When LuAs2P3 (P21/m) is calculated with DFT (r2SCAN), the ρ_calc is 5.53 g cm⁻³, the decomposition energy (negative if stable) is 54 meV/atom and the E_coh is 3.92 eV/atom.
When Ag3AuS2 (uytenbogaardtite, R-3c) is measured, the density is 8.45 g/cm³ (calculated from cell, X-ray). When cubic Ag3AuS2 (I4132, cubic) is calculated with DFT (r2SCAN), the ρ_calc is 8.32 g cm⁻³ and the E_coh is 3.12 eV/atom.
When Al2Te5 (C2/m) is calculated with hybrid DFT (HSE06), the computed smallest valence-to-conduction band separation at the same k-point is 1.85 eV.
When tetragonal BaPb4Se5 (I4/m, tetragonal) is calculated with r2SCAN+rVV10, the ρ_calc is 7.42 g cm⁻³, the decomposition energy (negative if stable) is 11 meV/atom and the E_coh is 3.80 eV/atom.
When tetragonal Ba2ZrSnO6 (P4/mmm, tetragonal) is calculated with DFT (r2SCAN), the ρ_calc is 6.66 g cm⁻³, the decomposition energy (negative if stable) is 8 meV/atom and the E_coh is 6.05 eV/atom.
We ran r2SCAN+rVV10 on rhombohedral NaCrSe2 (R-3m, rhombohedral) and found that its hole effective mass in the heaviest direction is 6.32 mₑ, its splitting between the top two valence bands at the VBM is 0.00 eV, its minimum energy separation to the next conduction band for states near the CBM is 0.83 eV and its smallest separation ΔE_min to the next band for near-edge hole states is 0.00 eV.
We ran PBEsol, Reuss's bound at 300 K on YThSbP (R3m) and found that its Reuss-averaged bulk modulus at room temperature (PBEsol) is 86 GPa.
We ran DFT (r2SCAN) on hexagonal platinum cobaltate (P63/mmc, hexagonal) and found that its hyperbolic bandwidth is 1.03 eV, its C*ab is 3, its CIELAB L* is 71, its CIELAB a* is -2, its CIE 1976 colour parameter b* is -3 and its lowest plasma energy ħω_p over all polarisations is 0.10 eV.